Simulation summary

Y16ZnRu15O48 (space group P-1) / DFT-r2SCAN (remark: the magnetic order is undecided) / magnetic moment per atom: 0.2 μB/atom